First-principles data

DFT-r2SCAN predicts that the (100) surface of Sr2TiSnO6 (space group I4/m) (11.3 Å film) has a conduction band minimum below the vacuum level of 3.30 eV.
revPBE+D3(BJ) predicts that Ga<sub>2</sub>BAs<sub>3</sub> (100) (space group Imm2) (3.8 Å slab) has a conduction band minimum below the vacuum level of 3.53 eV.
PBE+D3(BJ) gives the (0001) surface of rhombohedral Bi (space group R-3m) (3.9 Å film) a conduction band minimum below the vacuum level of 4.14 eV.
DFT (LDA) gives an isolated sheet of Sn<sub>3</sub>CdO<sub>4</sub> (space group Amm2) (layer count 2) (remark: doubtful) a conduction band minimum below the vacuum level of 4.59 eV.
PBE0@PBE predicts that the (11-20) surface of CdHgS2 (space group R3m) (4.2 Å film) has a conduction band minimum below the vacuum level of 3.61 eV.
DFT-PBEsol gives chalcopyrite AlCuTe<sub>2</sub> (110) (4.2 Å slab) a conduction band minimum below the vacuum level of 3.74 eV.
DFT-PBE gives ordered Ga<sub>0.5</sub>Al<sub>0.5</sub>N (010) (space group Pmc2<sub>1</sub>) (5.5 Å slab) a conduction band minimum below the vacuum level of 3.54 eV.
PBE+D3(BJ) predicts that the (111) surface of cubic Ag2O (space group Pn-3m) (5.4 Å film) has a conduction band minimum below the vacuum level of 4.65 eV.
DFT (LDA) predicts that an isolated sheet of ordered Sn<sub>0.5</sub>Ge<sub>0.5</sub>S (space group P2<sub>1</sub>/m) (layer count 2) has a conduction band minimum below the vacuum level of 4.22 eV.
HSE06@PBE predicts that the (11-20) surface of Zn2STe (space group R3m) (8.1 Å film) has a conduction band minimum below the vacuum level of 3.25 eV.
DFT-PBE gives CoP<sub>2</sub> (010) (space group P2<sub>1</sub>/c) (11.1 Å slab) a conduction band minimum below the vacuum level of 5.03 eV.
HSE06@PBE gives a slab cut parallel to the (110) plane of GaN (with a thickness of about 8 Å) a conduction band minimum below the vacuum level of 3.71 eV.